ZnCoCm2O6 (R-3) by r²SCAN+U shifted to the HSE06 gap => computed absorption onset energy minus bandgap 0.10 eV, direct optical absorption onset E_onset at 10 μm⁻¹ 2.90 eV, direct-transition absorption coefficient α(589 nm) 0.00 per μm, ideal solar cell efficiency η (thickness L = 0.5 μm, direct absorption) 7.6 %
LaPt3Ga6 (P21/m) by DFT (r2SCAN) => Ga 4s orbital occupancy per atom 1.1, occupied Ga 4s band center relative to the Fermi level -6.82 eV, Ga 4p orbital occupancy per atom 2.0, occupied Ga 4p band center relative to the Fermi level -3.75 eV
Mo4Zn5 (I4/mmm) by DFT (r2SCAN) => DOS at the Fermi level 0.26 per eV per atom
PdSi3P2 (P1) by DFT (r2SCAN) => energy separation between the two highest valence bands 0.25 eV
LaPdSb2 (P4/nmm) by r²SCAN+rVV10 => Vzz at the La nucleus -2.25 ×10²¹ V/m², asymmetry parameter of the electric field gradient at La 0.00, magnitude of the La quadrupole coupling constant 11.2 MHz, highest zero-field quadrupole resonance frequency of the La nuclei 2.41 MHz, Vzz at the Pd nucleus 2.96 ×10²¹ V/m², asymmetry parameter of the electric field gradient at Pd 0.00
K2MoCl6 (C2/m) by r²SCAN+U+rVV10 => effective mass of holes in a direction inclined at 22° to [101] 2.4 mₑ, hole mass along the b-axis 5.3 mₑ, effective mass of holes in a direction inclined at 11° to [10−1] 5.9 mₑ
K2Ce2PuSe6 (C2/m) by r²SCAN+rVV10 => mean atoms-in-molecules (AIM) charge on K 0.81 e, mean atoms-in-molecules (AIM) charge on Ce 1.85 e, mean atoms-in-molecules (AIM) charge on Pu 1.80 e, mean atoms-in-molecules (AIM) charge on Se -1.19 e
LaPd5Au2 (I4/mmm) by DFT (r2SCAN) => L* value 80, CIE 1976 a* coordinate 1, b* value 5, CIELAB chroma 5
YScZn2Sn2 (P63/mmc) by DFT (r2SCAN) => Re(ε) at 633 nm 2.4, imaginary permittivity ε″ at 633 nm 24
La2Pt3As (Fmmm) by DFT (r2SCAN) => plasma energy ħω_p 1.84 eV, root-mean-square Fermi velocity 3.53 ×10⁵ m/s, ρ·λ 55.3 ×10⁻¹⁶ Ω m², lowest Drude plasma frequency 1.74 eV, largest intraband plasma frequency 1.93 eV, resistivity–mean free path product along the best axis 48.5 ×10⁻¹⁶ Ω m²
HfTiNbRh (P4mm) by DFT (r2SCAN) => computed band gap including spin-orbit coupling 0.00 eV
C16H14CoN2O5 (P-1) by r²SCAN+rVV10 => average Bader volume per N atom 13.0 Å3, average Bader volume per H atom 5.6 Å3, average Bader volume per Co atom 9.6 Å3, average Bader volume per C atom 9.4 Å3, average Bader volume per O atom 16.4 Å3
PbInIO6 (P312) by r²SCAN shifted to the HSE06 gap => long-wavelength index of refraction 2.02, high-frequency dielectric constant 4.07, real part of the complex refractive index at 589 nm 2.09, long-wavelength refractive-index anisotropy 0.006, birefringence at 589 nm 0.003, νd 18
Sb3As (Pmm2) by r²SCAN+rVV10 => 5s-projected local density of states at the Fermi level per eV per antimony atom 0.014, 5p-projected local density of states at the Fermi level per eV per antimony atom 0.068, 4s-projected local density of states at the Fermi level per eV per arsenic atom 0.016, 4p-projected local density of states at the Fermi level per eV per arsenic atom 0.070
Ba2Pt4BiSb3 (P-4m2) by r²SCAN+rVV10 => width of the hyperbolic region 0.00 eV, avg. Im ε_inter for λ from 800 to 2500 nm 28
HgZn2Cl6 (C2/c) by r²SCAN+rVV10 => computed smallest same-k valence-to-conduction gap with SOC 2.94 eV